Simulation summary

compound & case & theory & remark & result \\
\hline
cubic SrTiO3 (Pm-3m) with Nb on 3.7% of the Ti sites (6.2×10²⁰ cm⁻³) & periodic array of neutral dopants, at the undoped r2SCAN lattice, no spin-orbit coupling & DFT-r2SCAN & not checked against measurements; forms that distort the whole host were lower & E$_{F}$ − E$_{C}$ (rigid-band approximation, undoped host at the same electron concentration) 0.112 eV; Fermi-level density of states N(E$_{F}$) for the same number of electrons in rigid host bands 9.3e+21 per eV per cm³ \\
cubic In$_{2}$O$_{3}$ (Ia-3) doped with 1.9×10²¹ cm⁻³ Br (4.17% of the O sites) & periodic array of neutral dopants, at the undoped r2SCAN lattice, no spin-orbit coupling & DFT-r2SCAN & not checked against measurements & Fermi level relative to the conduction band minimum of the undoped host at the same electron concentration with a jellium background 1.702 eV \\
GaAlAs$_{2}$ (P-4m2) containing 1.4×10²¹ S atoms/cm³ in place of 6.25% of the As atoms & ordered alloy, periodic array of neutral dopants, at the undoped r2SCAN lattice, no spin-orbit coupling & DFT-r2SCAN & not checked against measurements & E$_{F}$ − E$_{C}$ (rigid-band approximation, undoped host at the same electron concentration) 0.552 eV; Fermi-level density of states N(E$_{F}$) for the same number of electrons in rigid host bands 7.2e+21 per eV per cm³ \\
MgZnO$_{2}$ (Pmc21) with 12.5% of the Mg sites occupied by Si (2.6×10²¹ cm⁻³) & ordered alloy, periodic array of neutral dopants, at the undoped r2SCAN lattice, no spin-orbit coupling & LAK on r2SCAN geometries & not checked against measurements & E$_{F}$ − E$_{C}$ (rigid-band approximation, undoped host at the same electron concentration) 2.173 eV; Fermi-level density of states N(E$_{F}$) for the same number of electrons in rigid host bands 5.2e+21 per eV per cm³ \\
Sn-substituted InN (P63mc, In-site dopant fraction 1.39%, dopant density 4.5×10²⁰ cm⁻³) & periodic array of neutral dopants, at the undoped r2SCAN lattice, no spin-orbit coupling & TASK on r2SCAN geometries & not checked against measurements & Fermi level relative to the conduction band minimum of the undoped host at the same electron concentration with a jellium background 1.181 eV \\
Zn-site-doped ZnO (P63mc, [Ti]/([Ti]+[Zn]) = 6.25%, N_Ti = 2.6×10²¹ cm⁻³) & periodic array of neutral dopants, at the undoped r2SCAN lattice, site symmetry m, no spin-orbit coupling & DFT-r2SCAN & not checked against measurements; another form is close in energy, and other methods may prefer it & Fermi level relative to the conduction band minimum of the undoped host at the same electron concentration with a jellium background 1.785 eV \\
GaN (P63mc) with Zr on 6.25% of the Ga sites (2.7×10²¹ cm⁻³) & periodic array of neutral dopants, at the undoped r2SCAN lattice, no spin-orbit coupling & LAK on r2SCAN geometries & not checked against measurements; dopant states pin the Fermi level, so the carrier count is an estimate & E$_{F}$ − E$_{C}$ (rigid-band approximation, undoped host at the same electron concentration) 1.510 eV; Fermi-level density of states N(E$_{F}$) for the same number of electrons in rigid host bands 2.5e+21 per eV per cm³ \\
CdTe (F-43m) with I on 3.12% of the Te sites (4.5×10²⁰ cm⁻³) & periodic array of neutral dopants, at the undoped r2SCAN+rVV10 lattice, no spin-orbit coupling & LAK on r2SCAN geometries & not checked against measurements & E$_{F}$ − E$_{C}$ (rigid-band approximation, undoped host at the same electron concentration) 0.967 eV; Fermi-level density of states N(E$_{F}$) for the same number of electrons in rigid host bands 2e+21 per eV per cm³ \\
tetragonal SnO$_{2}$ (P42/mnm) doped with 5.7×10²⁰ cm⁻³ P (2.08% of the Sn sites) & periodic array of neutral dopants, at the undoped r2SCAN lattice, no spin-orbit coupling & DFT-r2SCAN & not checked against measurements & E$_{F}$ − E$_{C}$ 0.908 eV \\
InSb (F-43m) with Sn on 1.56% of the In sites (2.3×10²⁰ cm⁻³) & periodic array of neutral dopants, at the undoped r2SCAN+rVV10 lattice, no spin-orbit coupling & DFT-r2SCAN & not checked against measurements; the sampled k-points may miss some valleys & E$_{F}$ − E$_{C}$ 0.859 eV \\
MgZnO$_{2}$ in space group Pmc2₁ with 3.12% Mo substitution on the Mg sublattice, 6.6×10²⁰ cm⁻³ & ordered alloy, periodic array of neutral dopants, at the undoped r2SCAN lattice, site symmetry 1, no spin-orbit coupling & DFT-r2SCAN & not checked against measurements; another form is close in energy, and other methods may prefer it & E$_{F}$ − E$_{C}$ 0.803 eV \\
InGaZnO$_{4}$ (space group R3m) doped with 3.1×10²¹ cm⁻³ Br on 6.25% of the O sites & crystal with Ga and Zn in separate layers, periodic array of neutral dopants, site beside 1 Ga and 3 Zn, at the undoped r2SCAN lattice, site symmetry 3m, no spin-orbit coupling & LAK on r2SCAN geometries & not checked against measurements; the structure may be peculiar to so small a cell & E$_{F}$ − E$_{C}$ (rigid-band approximation, undoped host at the same electron concentration) 1.952 eV; Fermi-level density of states N(E$_{F}$) for the same number of electrons in rigid host bands 3.4e+21 per eV per cm³ \\
Se-doped InSb (F-43m, 2.3×10²⁰ cm⁻³, 1.56% of Sb sites substituted) & periodic array of neutral dopants, at the undoped r2SCAN+rVV10 lattice, no spin-orbit coupling & TASK on r2SCAN geometries & not checked against measurements; the sampled k-points may miss some valleys & Fermi level relative to the conduction band minimum of the undoped host at the same electron concentration with a jellium background 0.898 eV \\
Si-doped InGaZnO$_{4}$ (R3m, 4% of Ga sites, 4.9×10²⁰ cm⁻³) & crystal with Ga and Zn in separate layers, periodic array of neutral dopants, at the undoped r2SCAN lattice, no spin-orbit coupling & TASK on r2SCAN geometries & not checked against measurements & E$_{F}$ − E$_{C}$ (rigid-band approximation, undoped host at the same electron concentration) 0.714 eV; Fermi-level density of states N(E$_{F}$) for the same number of electrons in rigid host bands 1.2e+21 per eV per cm³ \\
2H-phase MoS$_{2}$ (P63/mmc) with 6.25% substitution of Cl for S (dopant density 2.3×10²¹ cm⁻³) & bulk layered crystal, periodic array of neutral dopants, at the undoped r2SCAN+rVV10 lattice, site symmetry 3m, no spin-orbit coupling & HSE06 on r2SCAN+rVV10 geometries & not checked against measurements; another form is close in energy, and other methods may prefer it & Fermi level relative to the conduction band minimum of the undoped host at the same electron concentration with a jellium background 0.184 eV \\
GaP (F-43m) with Sn on 6.25% of the Ga sites (1.5×10²¹ cm⁻³) & periodic array of neutral dopants, at the undoped r2SCAN lattice, no spin-orbit coupling & DFT-r2SCAN & not checked against measurements; the sampled k-points may miss some valleys & Fermi level relative to the conduction band minimum of the undoped host at the same electron concentration with a jellium background 0.313 eV \\
Zn2SnO4 (P4122) with Ti on 12.5% of the Zn sites (3.1×10²¹ cm⁻³) & periodic array of neutral dopants, site beside 6 O, at the undoped r2SCAN lattice, no spin-orbit coupling & DFT-r2SCAN & not checked against measurements; the Fermi level is uncertain & E$_{F}$ − E$_{C}$ 1.774 eV \\
Cl-doped CdTe (F-43m, 9.0×10²⁰ cm⁻³, 6.25% of Te sites substituted) & periodic array of neutral dopants, at the undoped r2SCAN+rVV10 lattice, no spin-orbit coupling & TASK on r2SCAN geometries & not checked against measurements; the sampled k-points may miss some valleys & Fermi level relative to the conduction band minimum of the undoped host at the same electron concentration with a jellium background 1.040 eV \\
MgZnO2 (Pmc21) with Si on 6.25% of the Zn sites (1.3×10²¹ cm⁻³) & ordered alloy, periodic array of neutral dopants, at the undoped r2SCAN lattice, no spin-orbit coupling & DFT-r2SCAN & not checked against measurements & Fermi level relative to the conduction band minimum of the undoped host at the same electron concentration with a jellium background 1.576 eV \\
2H-MoS2 (P63/mmc) with Re on 4.17% of the Mo sites (7.7×10²⁰ cm⁻³) & bulk layered crystal, periodic array of neutral dopants, at the undoped r2SCAN+rVV10 lattice, no spin-orbit coupling & HSE06 on r2SCAN+rVV10 geometries & not checked against measurements & E$_{F}$ − E$_{C}$ (rigid-band approximation, undoped host at the same electron concentration) 0.083 eV; Fermi-level density of states N(E$_{F}$) for the same number of electrons in rigid host bands 1.2e+22 per eV per cm³ \\
MgZnO2 (Pmc21) with Sb on 3.12% of the Mg sites (6.6×10²⁰ cm⁻³) & ordered alloy, periodic array of neutral dopants, at the undoped r2SCAN lattice, no spin-orbit coupling & DFT-r2SCAN & not checked against measurements & E$_{F}$ − E$_{C}$ (rigid-band approximation, undoped host at the same electron concentration) 0.752 eV; Fermi-level density of states N(E$_{F}$) for the same number of electrons in rigid host bands 1.6e+21 per eV per cm³ \\
MgZnO$_{2}$ (Pmc21) with 6.25% of the Mg sites occupied by Zr (1.3×10²¹ cm⁻³) & ordered alloy, periodic array of neutral dopants, at the undoped r2SCAN lattice, no spin-orbit coupling & DFT-r2SCAN & not checked against measurements & E$_{F}$ − E$_{C}$ (rigid-band approximation, undoped host at the same electron concentration) 1.563 eV; Fermi-level density of states N(E$_{F}$) for the same number of electrons in rigid host bands 3.4e+21 per eV per cm³ \\
Te-doped AlAs (F-43m, 6.8×10²⁰ cm⁻³, 3.12% of As sites substituted) & periodic array of neutral dopants, at the undoped r2SCAN lattice, no spin-orbit coupling & HSE06 on r2SCAN geometries & not checked against measurements & Fermi level relative to the conduction band minimum of the undoped host at the same electron concentration with a jellium background 0.344 eV \\
cubic ZnS (F-43m) doped with I on 1.56% of the S sites (4.0×10²⁰ cm⁻³) & periodic array of neutral dopants, at the undoped r2SCAN lattice, no spin-orbit coupling & DFT-r2SCAN & not checked against measurements & E$_{F}$ − E$_{C}$ (rigid-band approximation, undoped host at the same electron concentration) 0.732 eV; Fermi-level density of states N(E$_{F}$) for the same number of electrons in rigid host bands 1.1e+21 per eV per cm³ \\